{"compound": "bcc tungsten", "method": "WC", "average Fermi velocity [10⁵ m/s]": 8.124}
{"compound": "tungsten phosphide (WP)", "space_group": "No. 186", "method": "DFT-PBE", "remark": "doubtful", "average Fermi velocity [10⁵ m/s]": 4.391}
{"compound": "TaNbAsP", "space_group": "Imm2", "system": "+0.75% biaxial strain in the (001) plane", "method": "DFT-PBEsol", "average Fermi velocity [10⁵ m/s]": 3.458}
{"compound": "CuSnO2", "space_group": "No. 99", "system": "under biaxial strain of -2.4% in the (001) plane", "method": "r²SCAN+D3(BJ)", "average Fermi velocity [10⁵ m/s]": 5.281, "E_strain [meV/atom]": 19.15, "mean in-plane stress σ∥ (positive = tensile) [GPa]": -7.469}
{"compound": "ordered W0.5Mo0.5N", "space_group": "No. 156", "method": "rVV10", "remark": "doubtful", "average Fermi velocity [10⁵ m/s]": 3.412}
{"compound": "gold diantimonide (AuSb2)", "space_group": "No. 225", "method": "r²SCAN+D3(BJ)", "remark": "doubtful", "average Fermi velocity [10⁵ m/s]": 11.27}
{"compound": "In2NAs", "space_group": "No. 160", "system": "under biaxial strain of -3% in the (11-20) plane", "method": "optB88-vdW", "remark": "doubtful", "average Fermi velocity [10⁵ m/s]": 3.692}
{"compound": "MnCuCd2", "space_group": "No. 123", "method": "DFT-PBE", "remark": "doubtful", "average Fermi velocity [10⁵ m/s]": 4.895}